DFT results

Calculations on a neutral titanium-on-aluminum antisite defect in Ti3Fe2Al (P4/mmm) (24-site supercell) with mBEEF yield a density of electronic states g(E) within roughly 0.4 eV on either side of the Fermi level of 0.611 states/eV per atom, a DOS spin polarization near EF of -8.87 %, a net μ_spin per cell of 1.342 μB and a maximum local spin moment of 0.672 μB.

With sX-LDA, we obtain for Zn substituting for In (next to 1 In and 3 Te) in In2TeSe (P-6m2) (1 in 16) (remark: doubtful) a net μ_spin per cell of 0.500 μB and a maximum local spin moment of 0.069 μB.

Calculations on lithium replacing zirconium (8-fold site) in Zr3GeO8 (I-42m) (1/6 substitution) with vdW-DF-cx yield a calculated largest energy gap near the Fermi level of 3.486 eV and a calculated HOMO-LUMO energy gap ΔEHL of 0.000 eV.

With mBEEF, we obtain for a neutral gallium monovacancy (site 2 of 5) in ordered Ga0.875Al0.125Sb (Pmm2) (32-atom cell, chemical potentials of the pure elements) (remark: doubtful: it includes the strain energy of another functional's geometry) a formation enthalpy of 2.7 eV.

With BEEF-vdW, we obtain for tungsten triselenide (WSe3) (Cmcm) an atomic volume of 27 A^3/atom.

Calculations on a (11-20)-oriented surface of ordered HfSb0.25As0.5P0.25 (P-6m2) (3.8-Å-thick slab) with HSE yield a work function Φ of 4.6 eV.

With GGA-PBEsol, we obtain for a (0001)-oriented surface of Ti6Al2O (P-3m1) (4.6-Å-thick slab) a work function Φ of 4.5 eV.

With GGA-PBEsol, we obtain for a neutral antimony monovacancy (site 5 of 6) in a sheet of Sb6S4Te5 (30-site supercell) (remark: doubtful) a work function Φ of 5.1 eV.